Computed values

## substrate-free TiO₂ film (tetragonal rutile, P42/mnm) with (110) orientation and 6 layers of cations, dopants in the second cation layer: 2 Dy for Ti and 1 O vacancy in a bare 2×1 cell of 38 Å²
LDA on r2SCAN+rVV10 geometries results
remark: the same calculation in r2SCAN+rVV10 missed its lab check
segregation energy from the film's middle (negative if favorable): -0.219 eV per Dy